Calculated properties

With rev-vdW-DF2, we obtain for the elementary step 1,3-cyclohexadiene* → cyclo[CH<sub>2</sub>CHCHCHCHCH]* + H* over Rh(100) (chd: 1,3-cyclohexadiene) (remark: not checked against measurements) a reaction energy with each species adsorbed separately of -0.64 eV. Calculations on the gas-phase silylation reaction VOCl<sub>3</sub> + SiHCl<sub>3</sub> → VO(SiCl<sub>3</sub>)Cl<sub>2</sub> + HCl with transition-state theory with Eckart tunneling on PBE0-D3(BJ)//ωB97X-D3(BJ) (remark: not checked against measurements) yield a log10 of the high-pressure-limit rate constant (cm³ molecule⁻¹ s⁻¹) at 100 °C of -36.3, a log10 of the high-pressure-limit rate constant (cm³ molecule⁻¹ s⁻¹) at 200 °C of -31.7, a log10 of the high-pressure-limit rate constant (cm³ molecule⁻¹ s⁻¹) at 300 °C of -28.7 and a log10 of the high-pressure-limit rate constant (cm³ molecule⁻¹ s⁻¹) at 400 °C of -26.5.